Computed values

[HSE06 on r²SCAN geometries] underdense amorphous InGaZnO₄ of density 4.75 g/cm³, O atom (bonded to 1 In and 2 Zn at 1.91 to 2.09 Å), melt-quench model no. 2, without defects (remark: such values missed their lab check; a learned potential made the glass): oxygen-17 quadrupolar coupling C_Q = 5.33 MHz